First-principles data

| Formula | Case | Method | Remark | Formation energy of the added O, relative to O2 at 0 K, uncorrected [eV] |
|---|---|---|---|---|
| shorted metal-ferroelectric-metal structure of Pca2_1 Hf0.5Zr0.5O2(001) with Ti-terminated TiN(111) as top and bottom electrodes | 8 cation planes thick, ordered alloy, rock-salt TiN strained to fit the film, abrupt single-domain model, polarization counted from cubic fluorite, polarized from bottom to top, with one added O atom between cation planes 3 and 4 from the bottom, one per 79 Å², neutral cell | LDA on r2SCAN+rVV10 geometries | not checked against measurements; the film became distorted at an interface | -3.17 |
| a shorted capacitor of polar (Pca21) Hf0.5Zr0.5O2 (001) between Mo(110) electrodes | 8 cation planes thick, ordered alloy, bcc Mo strained to fit the film, abrupt single-domain model, polarization counted from cubic fluorite, polarized from bottom to top, with one added O atom in the top electrode, one per 79 Å², neutral cell | RPBE on r2SCAN+rVV10 geometries | not checked against measurements | -1.09 |